## (001) ordered MnGe$_{0.5}$Si$_{0.5}$ surface (space group #4)
DFT (r2SCAN) results
surface formation energy: 1.4 J m-2

## 2H-WSe$_{2}$
optB86b-vdW results
ρ$_{calc}$: 9.01 g/cm^3
decomposition energy (negative if stable): 8 meV/atom
measured: density = 9.2 g/cm³ (hexagonal, 298 K)